Calculated properties

HISS gives Va(P) in GaP (total magnetization (μB): 1 for q = -2, 0 for q = -3) (remark: one charge is never the lowest (negative U); the same atoms are lower as another defect; such values missed their lab check) a relaxation energy (charge -2, from the geometry of charge -3) of 0.31 eV and a relaxation energy (charge -3, from the geometry of charge -2) of 1.40 eV.

r²SCAN+rVV10 gives a surface Ge atom (bonded to O, Ge and 2 Si; 2.8 Å below the adsorbate-free surface's top heavy atom) beside reacted F2 (split into 2 × F (on Si)) on Si₀.₅Ge₀.₅(100) slab with one Si-bound OH and one Ge-bound H per dimer, alternating between the two sides of the row (θ = 0.82 nm⁻²) (remark: one random arrangement of the alloy; other products may be lower) a bond length Ge-O of 1.84 Å, a bond length Ge-Ge of 2.41 Å, a shortest bond length Ge-Si of 2.41 Å and a longest bond length Ge-Si of 2.47 Å.

HSE06 on r²SCAN geometries gives InGaZnO₄ (space group R3m) doped with 3.1×10²¹ cm⁻³ Sn on 25% of the Zn sites (gallium and zinc occupying different crystal layers, neutral dopant superlattice, r2SCAN cell parameters of the undoped host, site symmetry m (Cs), SOC excluded) (remark: not checked against measurements) a computed band gap of the undoped host of 2.996 eV.

RPBE on r²SCAN geometries predicts that a single interstitial Be atom in a-TiSi (relaxation started from the biggest holes in the network, averaged over sites) (remark: not checked against measurements; a learned potential made the glass) has a solution energy (against bulk Be) of 0.00 eV.

harmonic transition-state theory on rev-vdW-DF2 gives the reaction Rh(EtCp)(cod)* + O* → Rh(cod)* + cyclo[C(CH2CH3)CH(O)CHCHCH]* on Rh(100) (cod: 1,5-cyclooctadiene) (remark: this method missed its lab check on barriers; only an estimate, as no saddle converged) a log10 of the backward rate constant in s⁻¹ (300 °C, per site at unit coverages) of -7.8.

rev-vdW-DF2 predicts that TaCl₅ adsorbate on the clean (111) surface of platinum (associative (non-dissociative) adsorption at 0.94 nm⁻²) has a shortest bond from adsorbate Ta to surface Pt of 2.55 Å.

harmonic transition-state theory on RPBE//rev-vdW-DF2 gives Ni(tmeda)Cl₂* + AlH₃* → Ni(tmeda)Cl* + AlH₃Cl* on NiAl(100) (Al-terminated) (tmeda: tetramethylethylenediamine) a log10 of the forward rate constant in s⁻¹ (200 °C, per site at unit coverages) of 7.5, a log10 of the forward rate constant in s⁻¹ (300 °C, per site at unit coverages) of 8.6, a log10 of the forward rate constant in s⁻¹ (400 °C, per site at unit coverages) of 9.3 and a log10 of the backward rate constant in s⁻¹ (300 °C, per site at unit coverages) of 4.4.

PBE0-D3(BJ)/SMD//B3LYP-D4 gives the aqueous oxidation of the Ge-H bond of GeH(GeH3)2-H (a cluster model of germanium) by Cl2 (3 further explicit waters, etchant at 1 mol/L, one-step oxidation) (remark: this method missed its lab check) a Gibbs energy of the product complex relative to the separated reactants (25 °C) of -278.4 kJ/mol.

LAK with a full core hole on r²SCAN geometries gives an O atom (of a hydroxyl; neighbours In at 2.18 Å (which has 5 O), In at 2.22 Å (6 O), In at 2.55 Å (6 O); H at 0.971 Å; 0.97 Å from the defect) at interstitial H (charge +1; as a hydroxyl; nearest metals In at 2.6 Å, In at 2.7 Å, In at 2.7 Å, Zn at 2.9 Å and Ga at 2.9 Å) in non-crystalline In–Ga–Zn oxide with [In]:[Ga]:[Zn] = 5:1:6 (remark: such values missed their lab check; a learned potential made the glass; includes a lasting rearrangement of the glass) a shift of the onset of the O K-edge absorption (relative to the same atom without the defect) of 2.23 eV and a shift of the centroid of the O K-edge absorption (relative to the same atom without the defect) of 0.85 eV.

optB86b-vdW on r²SCAN geometries gives vacancy-mediated tantalum diffusion in orthorhombic MoN in Pnma (Mo-site substitution plus Mo vacancy, b < c < a cell convention) (remark: the same calculation in r2SCAN missed its lab check; the perfect host can distort, which makes this less sure; a lower path may be missing) an activation energy of diffusion at a fixed vacancy concentration of 2.88 eV.

PBEsol on HSE06 geometries gives Ti(Si)–Nᵢ in 4H-SiC (4H polytype, charge +2, spin 1/2, on the quasi-cubic site of Si, about Cs symmetry, nucleus: C with 1 N at 1.26 Å, 2 Si at 1.90 Å and 1 Ti at 2.79 Å, 1.26 Å from the atom with the most spin) an isotropic ¹³C hyperfine coupling a of -17.8 MHz, an axial ¹³C hyperfine coupling b (A∥ = a + 2b) of 13.7 MHz and a net spin on the atom (in its Voronoi cell) of 0.123 electrons.

DFT-r2SCAN gives potassium-doped tetragonal Hf₀.₅Zr₀.₅O₂ (space group P42/nmc) with K on 6.25% of its cation sites and compensating vacancies on 4.69% of its O sites (fully relaxed, single Hf₁₅Zr₁₅K₂O₆₁ SQS) (remark: the same calculation in r2SCAN+rVV10 missed its lab check; the tetragonal cell is distorted, and is tetragonal only on average) a mean static permittivity (at fixed strain) of 29.1, a lowest principal static permittivity (at fixed strain) of 24.0, a middle principal static permittivity (at fixed strain) of 28.1 and a highest principal static permittivity (at fixed strain) of 35.1.